DFT results

According to PBEsol, Ta3CN2 in Amm2 has a DOS near E_F (about ±0.4 eV) of 0.226 states/eV per atom.

According to PBEsol, Ti5RuAl10 in P4mm has a DOS near E_F (about ±0.4 eV) of 0.534 states/eV per atom.

According to rSCAN, Mn2Ti Laves phase ((0001) biaxial strain, ε = -0.75%) has a DOS near E_F (about ±0.4 eV) of 1.200 states/eV per atom.

According to PBE, WNb2Hf3N6 in Cmmm (under 20 GPa pressure) has a DOS near E_F (about ±0.4 eV) of 0.397 states/eV per atom.

According to PBEsol, V2FeCuO7 in C2 ((010) in-plane biaxial strain of +2.4%, no out-of-plane cell relaxation) has a DOS near E_F (about ±0.4 eV) of 0.458 states/eV per atom, a spin polarization around the Fermi energy of -61.80 %, a largest local magnetic moment (spin contribution) of 3.817 Bohr magnetons, a strain energy per atom of 9.858 meV per atom and a half-trace of the in-plane stress tensor (compression negative) of 5.846 GPa.

At the LDA level, Mo2Ta2SeTe7 in Pm shows a DOS near E_F (about ±0.4 eV) of 0.477 states/eV per atom.

At the LAK level, Co2Sc3Ge3 in Cmcm ((001) biaxial strain, ε = -1%) shows a DOS near E_F (about ±0.4 eV) of 0.558 states/eV per atom.

According to r2SCAN, Ru3WO8 in Pmmm ((001) biaxial strain, ε = +0.5%) has a DOS near E_F (about ±0.4 eV) of 0.671 states/eV per atom, a strain energy per atom of 0.968 meV per atom and a half-trace of the in-plane stress tensor (compression negative) of 3.251 GPa.

At the PBE level, rhombohedral Sb in R-3m (remark: doubtful) shows a DOS near E_F (about ±0.4 eV) of 0.174 states/eV per atom.

According to PBEsol, Sn6Re6Sc in P6/mmm (keeping the ScMn6Sn6 lattice) has a DOS near E_F (about ±0.4 eV) of 0.817 states/eV per atom.

According to PBE, Ti4CoNi3Si4 in Pm (+2% biaxial strain in the (001) plane, other dimensions held) has a DOS near E_F (about ±0.4 eV) of 0.685 states/eV per atom, a strain energy per atom of 11.79 meV per atom and a half-trace of the in-plane stress tensor (compression negative) of 7.113 GPa.

At the PBE level, PtPdNi2Si4 in Pm (+1.2% biaxial strain in the (100) plane) shows a DOS near E_F (about ±0.4 eV) of 0.288 states/eV per atom.

At the LDA level, MoW2NbSe8 in Imm2 (remark: doubtful) shows a DOS near E_F (about ±0.4 eV) of 0.278 states/eV per atom.

At the PBE level, Ru2Ta4C3N3 in P-62m ((10-10) in-plane biaxial strain of +3%, no out-of-plane cell relaxation) (remark: doubtful) shows a DOS near E_F (about ±0.4 eV) of 0.574 states/eV per atom.

According to LDA, AuIn3 in P42/mnm has a DOS near E_F (about ±0.4 eV) of 0.416 states/eV per atom.

According to LDA, Al3Co6TaTi2 in Pmm2 has a DOS near E_F (about ±0.4 eV) of 0.761 states/eV per atom and a largest local magnetic moment (spin contribution) of 0.001 Bohr magnetons.

According to r2SCAN, Y5Pb3 in P63/mcm (+1% biaxial strain in the (10-10) plane) has a DOS near E_F (about ±0.4 eV) of 0.577 states/eV per atom, a strain energy per atom of 2.231 meV per atom and a half-trace of the in-plane stress tensor (compression negative) of 1.235 GPa.

At the PBEsol level, Sn8Cu3Au5 in P2/m ([001] axis strained uniaxially by -1%) shows a DOS near E_F (about ±0.4 eV) of 0.349 states/eV per atom, a strain energy per atom of 1.025 meV per atom and a uniaxial stress (tension positive) of -1.523 GPa.

At the LAK level, Ir8Nb3Ti in P-4m2 shows a DOS near E_F (about ±0.4 eV) of 1.159 states/eV per atom.

According to rev-vdW-DF2, Pb3Sn3C4Ge2 in P3m1 has a DOS near E_F (about ±0.4 eV) of 0.224 states/eV per atom.

At the PW91 level, pyrite-type iridium oxide (remark: doubtful) shows a DOS near E_F (about ±0.4 eV) of 0.629 states/eV per atom.

According to SCAN, half-Heusler PdMnSb (spin-paired calculation) (remark: doubtful) has a DOS near E_F (about ±0.4 eV) of 1.959 states/eV per atom.

At the PBEsol level, α-manganese(II,III) oxide ((100) in-plane biaxial strain of +2%, no out-of-plane cell relaxation) (remark: not the ground state) shows a DOS near E_F (about ±0.4 eV) of 0.218 states/eV per atom, a spin polarization around the Fermi energy of 59.09 %, a largest local magnetic moment (spin contribution) of 3.836 Bohr magnetons and a half-trace of the in-plane stress tensor (compression negative) of 5.484 GPa. Experimentally, unstrained Mn3O4 (hausmannite, I41/amd) has an ordered moment of 3.64 μB (for Mn, 4.7 K, octahedral B site).

At the r2SCAN level, NbZrHfN3 in P3m1 ((10-10) in-plane biaxial strain of +3.6%, no out-of-plane cell relaxation) shows a DOS near E_F (about ±0.4 eV) of 0.407 states/eV per atom.